Within r²SCAN+U+rVV10, triclinic Ni(H3PO4)2(H2PO4)2 (P-1) is found to have a ⟨V_Bader⟩(Ni) of 8.8 Å3, a ⟨V_Bader⟩(H) of 1.4 Å3, a ⟨V_Bader⟩(P) of 2.8 Å3 and a ⟨V_Bader⟩(O) of 15.8 Å3.
Within r²SCAN+rVV10, tetragonal TiVBi (I4/mmm) is found to have a cell volume per atom of 22 Å³ per atom.
tetragonal Pt6CuGa2 (P4_2/mnm) was studied in r²SCAN, where its reflectance at 450 nm equals 54 %, its reflectance at 550 nm equals 60 %, its reflectance at 633 nm equals 64 % and its reflectance at 650 nm equals 65 %.
Within r²SCAN, L12 Ni3Cu is found to have an unscreened free-carrier plasma energy ħω_p of 6.53 eV, a plasmonic quality factor −ε1/ε2 at 633 nm of 0.75, a solar energy absorption of an opaque layer of 28 %, a T_vis of a 10 nm film of 27 % and a mean interband ε″ (800–2500 nm) of 40.